DFT results

With optB88-vdW, we obtain for Nb2WMoSe8 (space group P1) a density of states within about 0.4 eV of the Fermi level of 0.541 states/eV per atom.

Calculations on a neutral vacancy on the Mn sublattice (next to 10 Mn and 2 Si) in Mn5Si (space group P-62m) (36-atom supercell) with r²SCAN yield a density of states within about 0.4 eV of the Fermi level of 1.022 states/eV per atom.

With MS-B86bl, we obtain for BaAu3Ge (space group C2/m) a density of states within about 0.4 eV of the Fermi level of 0.373 states/eV per atom.

With LDA, we obtain for Si substituting for C in Mo2C (space group Pbcn) (25% Si) a density of states within about 0.4 eV of the Fermi level of 0.646 states/eV per atom.

Calculations on a neutral Ru self-interstitial in CsRu2As2 (space group I4/mmm) (25-atom supercell) with r²SCAN yield a density of states within about 0.4 eV of the Fermi level of 0.786 states/eV per atom.

Calculations on a Pt substitutional on Ni in YbNi2Si2 (space group I4/mmm) (1-in-10 replacement) with r²SCAN+SOC yield a density of states within about 0.4 eV of the Fermi level of 2.259 states/eV per atom.

With HSE06, we obtain for a neutral vacancy on the O sublattice (site 3 of 3) in SrPdPO5 (space group C2/c) (32-atom supercell) a density of states within about 0.4 eV of the Fermi level of 0.138 states/eV per atom.

With PBEsol, we obtain for a Sr substitutional on La (10-fold site) in La3Ir2 (space group R-3) (11.1% Sr substitution) a density of states within about 0.4 eV of the Fermi level of 0.691 states/eV per atom.

With BEEF-vdW, we obtain for a Sb substitutional on Nb in 1T-NbSe2 (1-in-9 replacement) a density of states within about 0.4 eV of the Fermi level of 0.522 states/eV per atom.

Calculations on a neutral vacancy on the Al sublattice (next to 6 Al, 2 Pt and 6 Rh) in Rh5PtAl6 (space group Cmmm) (36-atom supercell) with vdW-DF yield a density of states within about 0.4 eV of the Fermi level of 0.285 states/eV per atom.

With r²SCAN, we obtain for Bi substituting for Sn (site 2 of 3) in Sn3Si8C3 (space group Cm) (1 in 9) a density of states within about 0.4 eV of the Fermi level of 0.153 states/eV per atom.

Calculations on Mg6VFeO8 (space group P4/mmm) with PBEsol+SOC yield a density of states within about 0.4 eV of the Fermi level of 0.294 states/eV per atom, a largest spin moment on one atom of 3.334 μB and a largest orbital moment on one atom, in size of 0.091 μB.

Calculations on SnSbTe3 (space group P2_1/m) with r²SCAN+rVV10 yield a density of states within about 0.4 eV of the Fermi level of 0.401 states/eV per atom.

Calculations on famatinite-type Cu3SbSe4 with HSEsol yield a density of states within about 0.4 eV of the Fermi level of 0.052 states/eV per atom.

Calculations on a Ti substitutional on Si in Zr2Si (space group I4/mcm) (1-in-8 replacement) with r²SCAN-L yield a density of states within about 0.4 eV of the Fermi level of 0.772 states/eV per atom.

With HSE06, we obtain for a neutral vacancy on the Se sublattice (site 3 of 4) in WTiMo2Se8 (space group Imm2) (24-atom supercell) a density of states within about 0.4 eV of the Fermi level of 0.203 states/eV per atom.